Computed values

HSE run on beta-Ga2O3, Li–Zn complex (Li_i–Zn_Ga), charge-state-specific ground-state geometry (remark: not checked against measurements) finished: lowest eigenvalue of the elastic dipole tensor in charge state 0 (positive for lattice expansion) = 3.9 eV, P2 (q = 0), elastic dipole tensor eigenvalue with P1 ≤ P2 ≤ P3 (positive for expansion) = 7.8 eV, largest principal value of the elastic dipole tensor in charge state 0 (positive for lattice expansion) = 15.0 eV
GGA-PBEsol run on hafnon (HfSiO4), vanadium in an interstitial position, minimum-energy geometry along the jump path (remark: the supercell may bias an open shell's anisotropy; not checked against measurements) finished: minimum eigenvalue of the elastic dipole tensor P(q = +2), electron chemical potential at the VBM (positive for a defect that expands the host) = 8.2 eV, elastic dipole P_mid (intermediate eigenvalue, positive for outward expansion of the crystal), charge +2, EF = VBM = 9.8 eV, largest elastic dipole eigenvalue at charge +2, Fermi energy at the valence-band maximum (positive if the lattice expands) = 19.3 eV
DD-r2SCAN run on m-HfO2, Sn–Mg complex (Sn_Hf–Mg_Hf), charge-state-specific ground-state geometry (remark: not checked against measurements) finished: minimum eigenvalue of the elastic dipole tensor P(q = -2), electron chemical potential at the VBM (positive for a defect that expands the host) = -5.8 eV, elastic dipole P_mid (intermediate eigenvalue, positive for outward expansion of the crystal), charge -2, EF = VBM = 2.3 eV, largest elastic dipole eigenvalue at charge -2, Fermi energy at the valence-band maximum (positive if the lattice expands) = 9.2 eV
r²SCAN run on α-Al2O3 (R-3c), Mg on Al's site next to Mg on Al's site, in its lowest form at each charge (remark: the supercell may bias an open shell's anisotropy; not checked against measurements) finished: lowest eigenvalue of the elastic dipole tensor in charge state 0 (positive for lattice expansion) = 9.9 eV, P2 (q = 0), elastic dipole tensor eigenvalue with P1 ≤ P2 ≤ P3 (positive for expansion) = 16.7 eV, largest principal value of the elastic dipole tensor in charge state 0 (positive for lattice expansion) = 18.7 eV
r²SCAN run on 4H-SiC, F in an interstitial position neighboring substitutional vanadium on the Si site, charge-state-specific ground-state geometry (remark: not checked against measurements) finished: minimum eigenvalue of the elastic dipole tensor P(q = -2), electron chemical potential at the VBM (positive for a defect that expands the host) = 16.5 eV, elastic dipole P_mid (intermediate eigenvalue, positive for outward expansion of the crystal), charge -2, EF = VBM = 18.9 eV, largest elastic dipole eigenvalue at charge -2, Fermi energy at the valence-band maximum (positive if the lattice expands) = 26.3 eV
r²SCAN run on wurtzite AlN (#186), Si–Ga complex (Si_Al–Ga_Al), charge-state-specific ground-state geometry (remark: not checked against measurements) finished: minimum eigenvalue of the elastic dipole tensor P(q = -1), electron chemical potential at the VBM (positive for a defect that expands the host) = 2.9 eV, elastic dipole P_mid (intermediate eigenvalue, positive for outward expansion of the crystal), charge -1, EF = VBM = 7.9 eV, largest elastic dipole eigenvalue at charge -1, Fermi energy at the valence-band maximum (positive if the lattice expands) = 13.5 eV
HSE run on α-quartz SiO2, F–Zr complex (F_i–Zr_Si), charge-state-specific ground-state geometry (remark: the supercell may bias an open shell's anisotropy; not checked against measurements) finished: lowest eigenvalue of the elastic dipole tensor in charge state 0 (positive for lattice expansion) = -0.6 eV, P2 (q = 0), elastic dipole tensor eigenvalue with P1 ≤ P2 ≤ P3 (positive for expansion) = 6.9 eV, largest principal value of the elastic dipole tensor in charge state 0 (positive for lattice expansion) = 10.5 eV
r²SCAN run on rutile SnO2, Ga–Ga complex (Ga_Sn–Ga_Sn), charge-state-specific ground-state geometry (remark: the supercell may bias an open shell's anisotropy; not checked against measurements) finished: minimum eigenvalue of the elastic dipole tensor P(q = -1), electron chemical potential at the VBM (positive for a defect that expands the host) = -15.8 eV, elastic dipole P_mid (intermediate eigenvalue, positive for outward expansion of the crystal), charge -1, EF = VBM = -12.3 eV, largest elastic dipole eigenvalue at charge -1, Fermi energy at the valence-band maximum (positive if the lattice expands) = -6.1 eV
r²SCAN run on Si-I, Cr–Zn complex (Cr_i–Zn_Si), charge-state-specific ground-state geometry finished: minimum eigenvalue of the elastic dipole tensor P(q = +1), electron chemical potential at the VBM (positive for a defect that expands the host) = 1.8 eV, elastic dipole P_mid (intermediate eigenvalue, positive for outward expansion of the crystal), charge +1, EF = VBM = 1.8 eV, largest elastic dipole eigenvalue at charge +1, Fermi energy at the valence-band maximum (positive if the lattice expands) = 9.6 eV
HSE run on monoclinic ZrO2 (#14), N–Ga complex (N_O–Ga_Zr), charge-state-specific ground-state geometry (remark: the supercell may bias an open shell's anisotropy; not checked against measurements) finished: minimum eigenvalue of the elastic dipole tensor P(q = +3), electron chemical potential at the VBM (positive for a defect that expands the host) = 3.6 eV, elastic dipole P_mid (intermediate eigenvalue, positive for outward expansion of the crystal), charge +3, EF = VBM = 8.6 eV, largest elastic dipole eigenvalue at charge +3, Fermi energy at the valence-band maximum (positive if the lattice expands) = 13.4 eV